Calculated properties

Task: estimate the r2SCAN result for ZrPd4Al3 (space group R-3m).
Answer: N(EF) 0.52 per eV per atom

Task: estimate the r2SCAN result for La8RuSn2 (space group C2/m).
Answer: N(EF) 1.02 per eV per atom